Simulation summary

silicon at the Σ5 (210)[001] symmetric tilt grain boundary in bcc tungsten, X_W substitutional at the GB, distance to GB plane 0.7 Å, one X atom per 0.90 nm² / DFT-r2SCAN (remark: this method missed its lab check; the solute relaxes over 1 Å off that site) / E_seg relative to a substitutional site in bulk W (negative if bound): -2.30 eV